Li8Ba2BiSb3 (space group Pm) by LDA (remark: doubtful: it includes the strain energy of another functional's geometry) -> mixing energy relative to Li4BaBi2 and Li4BaSb2 in the R-3m structure 0.761 meV per atom
Li4BaBiSb (space group No. 10) by HSE06 (remark: doubtful: it includes the strain energy of another functional's geometry) -> mixing energy relative to Li4BaBi2 and Li4BaSb2 in the R-3m structure 1.035 meV per atom